CdLi2S4Sn in I-42m, (001) in-plane biaxial strain of +3% by PBEsol+D3(BJ) => energy relative to the unstrained cell 5.523 meV/atom, mean in-plane stress, positive in tension 1.337 GPa
AuC2N3 in Cmcm, (001) in-plane biaxial strain of +2.4% by r2SCAN+D3(BJ) => energy relative to the unstrained cell 1.616 meV/atom, mean in-plane stress, positive in tension 0.730 GPa
As4GaIn4P in Imm2, [010] axis strained uniaxially by -1.6% by BEEF-vdW => energy relative to the unstrained cell 1.690 meV/atom, uniaxial stress, positive in tension -1.189 GPa
GeBi4Te7 in P-3m1, +1.5% shear strain between [1-100] and [0001] by GFN1-xTB (tight binding) => energy relative to the unstrained cell 0.760 meV/atom, shear stress 0.617 GPa
Bi2O4Sr in C2/m, [001] axis strained uniaxially by +1% by r2SCAN+rVV10 => energy relative to the unstrained cell 0.151 meV/atom, uniaxial stress, positive in tension 0.266 GPa
AsBiCaO6 in P312, (11-20) in-plane biaxial strain of -0.5% by MACE-MPA-0+D3(BJ) (machine-learned potential) => energy relative to the unstrained cell 0.349 meV/atom, mean in-plane stress, positive in tension -0.854 GPa
IrLu in P6_3/mmc, [0001] axis strained uniaxially by -2.4% by r2SCAN+D3(BJ)+SOC (remark: doubtful) => energy relative to the unstrained cell 5.637 meV/atom
MgCd3Hg2S6 in P3m1, +1.6% uniaxial strain along [11-20], other dimensions held by SevenNet-l3i5+D3(BJ) (machine-learned potential) => energy relative to the unstrained cell 1.497 meV/atom, uniaxial stress, positive in tension 1.187 GPa
Ba2BiO6Ta in C2/m, [001] axis strained uniaxially by +2% by r²SCAN => energy relative to the unstrained cell 3.302 meV/atom, uniaxial stress, positive in tension 3.380 GPa
chalcopyrite As2CdSn, (110) in-plane biaxial strain of -0.8% by GGA-PBEsol => energy relative to the unstrained cell 1.123 meV/atom, mean in-plane stress, positive in tension -0.807 GPa
CdPbSe4Sn2 in P2/m, +1.6% biaxial (001) strain at constant perpendicular cell length by BEEF-vdW => energy relative to the unstrained cell 4.259 meV/atom, mean in-plane stress, positive in tension 1.547 GPa
AlN in F-43m, +4.5% uniaxial strain along [001], other dimensions held by MS-B86bl => energy relative to the unstrained cell 18.78 meV/atom, uniaxial stress, positive in tension 12.89 GPa
BaHfO8P2 in C2/m, [001] axis strained uniaxially by +1.5% by PET-OMat-S (machine-learned potential) => energy relative to the unstrained cell 0.863 meV/atom, uniaxial stress, positive in tension 1.207 GPa
ordered Sc0.75In0.25N in Pmmm, (010) in-plane biaxial strain of -2.4% by r²SCAN => energy relative to the unstrained cell 19.43 meV/atom, mean in-plane stress, positive in tension -11.39 GPa
CdMgSSe2Zn in Cc, [010] axis strained uniaxially by -1.5% by r²SCAN => energy relative to the unstrained cell 1.031 meV/atom, uniaxial stress, positive in tension -0.898 GPa
InN3Sc2 in P-3m1, -3.6% biaxial (0001) strain at constant perpendicular cell length by TM => energy relative to the unstrained cell 55.26 meV/atom, mean in-plane stress, positive in tension -21.51 GPa
AlBP2 in R3m, [0001] axis strained by +2%, remaining dimensions unchanged by GGA-PBEsol => energy relative to the unstrained cell 5.363 meV/atom, uniaxial stress, positive in tension 5.373 GPa
BrNTh in P4/nmm, (001) in-plane biaxial strain of -0.5% by PET-OMat-S (machine-learned potential) (remark: doubtful: it relaxed to a cell whose proportions differ from the given one's by over 8%) => energy relative to the unstrained cell 0.623 meV/atom, mean in-plane stress, positive in tension -0.819 GPa
BGaP2 in R3m, (10-10) in-plane biaxial strain of +0.5% by r²SCAN => energy relative to the unstrained cell 0.674 meV/atom, mean in-plane stress, positive in tension 1.397 GPa
GeO4Zr in Cmmm, (010) in-plane biaxial strain of -2.25% by r²SCAN => energy relative to the unstrained cell 26.54 meV/atom, mean in-plane stress, positive in tension -17.31 GPa
delafossite AgInO2 in R-3m, [11-20] axis strained uniaxially by -1% by GGA-PBEsol => energy relative to the unstrained cell 0.606 meV/atom, uniaxial stress, positive in tension -1.332 GPa
As2Cs2Ga2O in C2/m, +4.5% shear, axes [100] and [010] by r²SCAN => energy relative to the unstrained cell 3.988 meV/atom, shear stress 1.062 GPa
AsNiSc in F-43m, (001) in-plane biaxial strain of -0.5% by PET-OMat-S (machine-learned potential) => energy relative to the unstrained cell 0.596 meV/atom, mean in-plane stress, positive in tension -1.163 GPa
Ag2BiAsO6 in C2, +1.2% uniaxial strain along [100] by PET-OMat-S (machine-learned potential) => energy relative to the unstrained cell 0.757 meV/atom, uniaxial stress, positive in tension 1.413 GPa
AgCaSi2Zn in I-4m2, (001) in-plane biaxial strain of +3% by HSEsol (remark: doubtful) => energy relative to the unstrained cell 15.41 meV/atom
BNTi2 in Cmcm, +2.25% shear, axes [100] and [010] by PET-OMat-S (machine-learned potential) => energy relative to the unstrained cell 2.151 meV/atom, shear stress 3.096 GPa
Ag4AuSn in C2, [001] axis strained uniaxially by -2.4% by GGA-PBEsol (remark: doubtful) => energy relative to the unstrained cell 3.142 meV/atom
In2Rh2Sn in P-3m1, (0001) in-plane biaxial strain of -3% by SevenNet-l3i5 (machine-learned potential) => energy relative to the unstrained cell 14.91 meV/atom, mean in-plane stress, positive in tension -3.890 GPa
Li2PtH6 in Fm-3m, +3.6% biaxial strain in the (001) plane by CHGNet 0.3.0 (machine-learned potential) => energy relative to the unstrained cell 1.231 meV/atom, mean in-plane stress, positive in tension 0.734 GPa
Na2GeN2 in I4/mmm, +1.5% biaxial strain in the (100) plane by CHGNet 0.3.0 (machine-learned potential) => energy relative to the unstrained cell 1.739 meV/atom, mean in-plane stress, positive in tension 1.163 GPa
Al2In4PSb5 in P3m1, (0001) in-plane biaxial strain of +1.5% by r2SCAN+SOC => energy relative to the unstrained cell 4.546 meV/atom, mean in-plane stress, positive in tension 1.503 GPa
Al2AsIn3Sb4 in R3m, (0001) in-plane biaxial strain of -1% by GGA-PBEsol => energy relative to the unstrained cell 2.019 meV/atom, mean in-plane stress, positive in tension -1.055 GPa